[r2SCAN] orthorhombic ordered Hf0.5Zr1.5Co (Fmm2): mean Bader effective charge QB of Hf = 0.78 e, mean Bader effective charge QB of Zr = 0.94 e, mean Bader effective charge QB of Co = -1.80 e
[r2SCAN] monoclinic lanthanum yttrium sulfide (P21/m): mean Bader effective charge QB of La = 1.94 e, mean Bader effective charge QB of Y = 2.03 e, mean Bader effective charge QB of S = -1.32 e
[r2SCAN+rVV10] monoclinic AgAsS2 (P21/c): mean Bader effective charge QB of Ag = 0.35 e, mean Bader effective charge QB of As = 0.85 e, mean Bader effective charge QB of S = -0.60 e
[r2SCAN+U+rVV10] triclinic NaMo6Br13 (P-1): mean Bader effective charge QB of Na = 0.88 e, mean Bader effective charge QB of Mo = 0.97 e, mean Bader effective charge QB of Br = -0.52 e
[r2SCAN+rVV10] RbKNaBP2 (C2/m): mean Bader effective charge QB of Rb = 0.77 e, mean Bader effective charge QB of K = 0.79 e, mean Bader effective charge QB of Na = 0.81 e, mean Bader effective charge QB of B = -1.09 e, mean Bader effective charge QB of P = -0.64 e
[r2SCAN+rVV10] rhombohedral Na2AgYI6 (R3): mean Bader effective charge QB of Na = 0.86 e, mean Bader effective charge QB of Ag = 0.37 e, mean Bader effective charge QB of Y = 1.99 e, mean Bader effective charge QB of I = -0.68 e
[r2SCAN] cubic terbium dodecaboride (Fm-3m): mean Bader effective charge QB of Tb = 1.77 e, mean Bader effective charge QB of B = -0.15 e
[r2SCAN+rVV10] orthorhombic K2Np2Se5 (Cmce): mean Bader effective charge QB of K = 0.81 e, mean Bader effective charge QB of Np = 1.87 e, mean Bader effective charge QB of Se = -1.07 e
[r2SCAN] orthorhombic V4CAs2 (Pbam): mean Bader effective charge QB of V = 1.08 e, mean Bader effective charge QB of C = -1.89 e, mean Bader effective charge QB of As = -1.22 e
[r2SCAN] tetragonal SrRuOsP2 (I-4m2): mean Bader effective charge QB of Sr = 1.45 e, mean Bader effective charge QB of Ru = -0.14 e, mean Bader effective charge QB of Os = -0.31 e, mean Bader effective charge QB of P = -0.50 e
[r2SCAN+rVV10] orthorhombic Ba3AsP (Cmmm): mean Bader effective charge QB of Ba = 1.27 e, mean Bader effective charge QB of As = -1.89 e, mean Bader effective charge QB of P = -1.91 e
[r2SCAN] Ca2In9Ga (P4/mmm): mean Bader effective charge QB of Ca = 1.30 e, mean Bader effective charge QB of In = -0.27 e, mean Bader effective charge QB of Ga = -0.14 e